gallium arsenide (GaAs), gallium-on-arsenic antisite, net spin moment: 3 μB for charge +1, 2 μB for charge 0 by HSE06 hybrid DFT (remark: the spin is unsure; such barriers missed their lab check, and real ones can be far lower) -> Marcus barrier for conduction-band electron capture by the +1 charge state 0.95 eV, classical hole trapping barrier from configuration-coordinate potential energy curves, defect charge 0 before capture 0.02 eV, Marcus-theory energy barrier to hole capture, initial charge 0 0.02 eV
gallium nitride (GaN), fluorine atom occupying a nitrogen lattice site neighboring a manganese atom occupying a gallium lattice site, net spin moment: 4 μB for charge 0, 5 μB for charge -1 by DD-r²SCAN (remark: one charge is never the lowest (negative U); may be a broken-symmetry spin state; it has rearranged away from the named sites; from an extrapolated curve; such barriers missed their lab check, and real ones can be far lower) -> Marcus barrier for conduction-band electron capture by the 0 charge state 0.09 eV, Marcus-theory energy barrier to hole capture, initial charge -1 0.89 eV
silicon (Si), gold on a lattice site neighboring a carbon interstitial defect, net spin moment: 2 μB for charge +1, 1 μB for charge 0 by r2SCAN meta-GGA (remark: the same atoms are lower as another defect; the spin is unsure; such barriers missed their lab check, and real ones can be far lower) -> Marcus barrier for conduction-band electron capture by the +1 charge state 1.57 eV, classical hole trapping barrier from configuration-coordinate potential energy curves, defect charge 0 before capture 0.01 eV, Marcus-theory energy barrier to hole capture, initial charge 0 0.01 eV
α-quartz silica (P3_221, no. 154), tin atom occupying a silicon lattice site neighboring a vacancy on the silicon sublattice, net spin moment: 0 μB for charge 0, 1 μB for charge -1 by HSE06 hybrid DFT (remark: a lower electronic state was found; the same atoms are lower as another defect; the carrier changes its orbital on the way; one vibration describes it poorly; such barriers missed their lab check, and real ones can be far lower) -> Marcus barrier for conduction-band electron capture by the 0 charge state 0.32 eV, classical hole trapping barrier from configuration-coordinate potential energy curves, defect charge -1 before capture 0.08 eV, Marcus-theory energy barrier to hole capture, initial charge -1 0.01 eV
monoclinic HfO2 (P21/c), Ba on Hf's site next to interstitial H, net spin 1 μB at charge -2 and 0 μB at charge -3 by DD-r²SCAN (remark: one charge is never the lowest (negative U); such barriers missed their lab check, and real ones can be far lower) -> Marcus barrier for conduction-band electron capture by the -2 charge state 0.45 eV
monoclinic zirconia, vanadium atom occupying a zirconium lattice site, net spin moment: 2 μB for charge -1, 3 μB for charge -2 by DD-r²SCAN (remark: such barriers missed their lab check, and real ones can be far lower) -> Marcus barrier for conduction-band electron capture by the -1 charge state 0.01 eV